With rev-vdW-DF2, we obtain for the ruthenium growth reaction RuO4(gas) + 4/5 Si2H6(gas) → Ru(solid) + 8/5 SiO(gas) + 12/5 H2O(gas) (remark: this method missed its lab check, putting depositions too far uphill) an electronic reaction energy of -4.40 eV, a reaction free energy with each gas at 1 bar (200 °C) of -5.65 eV, a reaction free energy with each gas at 1 bar (300 °C) of -5.97 eV and a reaction free energy with each gas at 1 bar (400 °C) of -6.29 eV.
With DFT-HSE06, we obtain for Na on In's site in free-standing monolayer InSe (remark: the same atoms are lower as another defect; a charge is only barely stable; such values missed their lab check) a transition level above valence band (+2/0) of 0.05 eV, a transition level below conduction band (+2/0) of 2.22 eV and a transition level relative to the vacuum level (+2/0) of -6.39 eV.
With rev-vdW-DF2//r²SCAN+rVV10, we obtain for the reaction Ru(PhEt)(Et-chd) → Ru(PhEt)* + Et-chd* (Ru(PhEt)(Et-chd) = (1-ethyl-1,4-cyclohexadiene)(ethylbenzene)ruthenium) at a full inhibitor layer of acetic acid (bound by AcOH → C2H3O2* + ½ H2; 5.6 per nm²) on clean (100)-oriented TiN surface (in-plane cell area 1.78 nm²) (remark: not checked against measurements; a structure isn't fully relaxed; from a constrained structure, not a true saddle) a transition-state energy (relative to the separated reactants) of 4.85 eV and a shift of the transition-state energy by the inhibitor (inhibited less uninhibited surface, each at its best site) of 4.46 eV.
Calculations on one H2O molecule in methyl-terminated OSG (SiCOH) with Me/Si ≈ 0.33 (Si30C10O55H30 cell) (diffusion bottleneck of a single cell, in an Si13O13 ring, centered 1.35 Å from the closest atom of the guest-free glass, closest contact d(H–O) = 1.80 Å) with PBE0-D3(BJ) on r²SCAN+rVV10 geometries (remark: not checked against measurements; the glass is a bond-switching model; one of the path's saddles is unconfirmed, so the barrier may be too low; a lower path may be missing) yield a barrier to permeation (highest point of the easiest path through the glass, relative to the free gas) of 0.06 eV and a barrier to diffusion (highest point of the easiest path through the glass, relative to the lowest site) of 0.47 eV.
Calculations on an O atom (neighbours Ga at 1.87 Å (which has 4 O), Zn at 2.02 Å (3 O), In at 2.06 Å (4 O); 2.64 Å from the defect) at an O vacancy holding one H (charge +1; as H on metal; the missing O was bonded to 2 Ga and 1 Zn; nearest metals Ga at 1.7 Å, Zn at 1.8 Å, Ga at 2.8 Å, Zn at 3.4 Å and Ga at 3.7 Å) in InGaZnO4 in a low-density amorphous state at 5.24 g/cm³ with DFT-r2SCAN (remark: not checked against measurements; a learned potential made the glass; the structure isn't a minimum in HSE06; includes a lasting rearrangement of the glass; without the cell's charged background, about 0.2 eV higher per unit of positive charge; with the core hole its sign may differ) yield an initial-state O 1s binding-energy shift (relative to its element's mean in the defect-free film) of 1.20 eV and an initial-state O 1s binding-energy shift (relative to the same atom without the defect) of 0.57 eV.
Calculations on the F-for-O substitution in amorphous In-Zn oxide with 1 In to every 1 Zn (oxygen site, original nearest neighbors: Zn 1.93 Å, In 2.11 Å, In 2.13 Å, In 2.62 Å) with DFT-HSE06 (remark: a learned potential made the glass; not checked against measurements; one site in one model) yield a reaction energy of filling the O vacancy (negative if favourable) (from ½F2, charge 0 when empty and +1 when filled, Fermi level at the conduction band minimum) of -4.30 eV and a reaction energy of filling the O vacancy (negative if favourable) (from ½F2, charge +2 when empty and +1 when filled, Fermi level at the conduction band minimum) of -4.28 eV.
Calculations on the gas-phase dissociative ionization e⁻ + AlMeI2 → AlMeI + I⁺ + 2 e⁻ with ωB97M-V//ωB97X-D3(BJ) (remark: not checked against measurements) yield a thermochemical threshold energy at 0 K of 13.85 eV.
Calculations on oxygen vacancy (V_O) close to the interface between amorphous Al2O3 and amorphous InGaZn4O7 (layer: amorphous Al2O3, distance from interface 1: 0.1 Å, bonded atoms: 2 Al + 2 Zn) with DFT-HSE06 (remark: one site in one model) yield a net spin moment (charge state +1) of 1 μB, a shortest distance across the vacancy, Al-Zn (charge state +1) of 2.74 Å and a largest Hirshfeld spin of one atom, on Zn (charge state +1) of 0.28 μB.
With DFT-r2SCAN, we obtain for Ce-alloyed polar Pca2₁ ZrO2 with Ce on 9.38% of cation sites (cell and ions relaxed to zero stress, single Zr29Ce3O64 SQS cell) (remark: not checked against measurements) a Hill bulk modulus of 202 GPa and a Hill shear modulus of 99 GPa.
With r²SCAN+rVV10//rev-vdW-DF2, we obtain for the reaction Co(iPr-amd)* → Co* + iPr-amd* on Si-terminated CoSi2(111) (iPr-amd: N,N'-diisopropylacetamidinate) (remark: this method puts whole depositions too far uphill) a reaction energy (each species adsorbed separately) of -0.12 eV.
With scalar-relativistic Hartree-Fock, we obtain for an isolated pair of neutral Rh and Tl atoms (lowest electronic state found, relative to the separate atoms) (remark: not checked against measurements) an interaction energy (0.9 Å apart) of 473.3 eV and an interaction energy (1 Å apart) of 301.3 eV.
Calculations on an S atom (in C2H5S; bonded to C, and to 3 Rh of the surface) of reacted EtSH (split into C2H5S (on Rh) and H (on Rh)) on pristine rhodium (111) substrate (adsorption density 1.01 nm⁻²) with r²SCAN+rVV10 (remark: other products may be lower) yield a bond length S-C of 1.84 Å, a shortest bond length S-Rh (to the surface) of 2.21 Å, a longest bond length S-Rh (to the surface) of 2.23 Å and a height above the adsorbate-free surface's top heavy atom of 1.6 Å.
With optB88-vdW//rev-vdW-DF2, we obtain for CO2 adsorbed on Ni/Si-terminated NiSi(111) (remark: the same calculation in rev-vdW-DF2 missed its lab check on binding energies) a harmonic free energy of adsorption at 10 Pa (200 °C) of 0.22 eV, a harmonic free energy of adsorption at 10 Pa (300 °C) of 0.46 eV and a harmonic free energy of adsorption at 10 Pa (400 °C) of 0.70 eV.
With ωB97M-V//ωB97X-D3(BJ), we obtain for the gas-phase dissociative ionization e⁻ + AgCl(PMe3) → Ag(PMe3)⁺ + Cl + 2 e⁻ (remark: not checked against measurements) a thermochemical threshold energy at 0 K of 9.61 eV.
Calculations on the aqueous SiH(SiH3)2–Cl + H3O⁺ acid hydrolysis reaction (Si–Cl cleavage, cluster model of Si following a halogen etch) (reactants plus 3 explicit H2O, etchant conc. 1 M, direct non-adduct route) with ωB97M-V/C-PCM//B3LYP-D4 (remark: this method missed its lab check; probably too high, as the hydronium must stay beside the bond) yield a Gibbs energy of the reactant complex relative to the separated reactants (25 °C) of 43.8 kJ/mol, a Gibbs energy of the transition state relative to the separated reactants (Si-O forms and Si-Cl breaks, 25 °C) of 110.9 kJ/mol and a Gibbs energy of the product complex relative to the separated reactants (25 °C) of 81.2 kJ/mol.
Calculations on sulfur replacing nickel at a Σ5 (310)[001] symmetrical tilt boundary in CsCl-structured NiAl (GB solute coverage = 1.29 atoms nm⁻²) with PBEsol + Landauer transport (remark: the same calculation in r2SCAN missed its lab check on pure metals' clean boundaries; may not be converged) yield a specific resistance added to the clean boundary's of 0.214 fΩ m², a specific resistance of 0.770 fΩ m², a mean electron reflection probability of 43.6 % and a Landauer conductance per area of 0.5670 ×10¹⁵ S/m².